Calculated properties

## ordered ZrSi0.5Ge0.5O4 (space group I-4, No. 82)
PET-OMat-S (machine-learned potential) results
mean atomic volume: 10.4 Å³ per atom

## ordered YTa0.5Nb0.5O4 (space group P1, No. 1)
MACE-MPA-0 (machine-learned potential) results
mean atomic volume: 12.4 Å³ per atom